| Compound | Symmetry | Case | Theory | Result | measured |
|---|---|---|---|---|---|
| NP-SnPtLa | - | (101) slab | RPBE | DFT-RPBE adsorption energy E_ads of H -0.30 eV; ΔE_OH* (RPBE) -1.30 eV; ΔE_H* − ΔE_OH* from RPBE 1.01 eV | - |
| Sn5Co2La4 | C2/m, No. 12 | - | r2SCAN | volume per atom 26.8 Å³/atom | - |
| orthorhombic CaZrO3 | Pnma | - | r²SCAN0 | calculated direct band gap 6.85 eV; density 4.68 g/cm^3; signed distance to the hull of all other phases (positive above) -21 meV atom⁻¹ | density = 4.621 g/cm³ (perovskite type, X-ray cell volume) |
| spinel MgGa2O4 | Fd-3m | (110) surface | r2SCAN | surface energy γ 1.67 J m⁻² | - |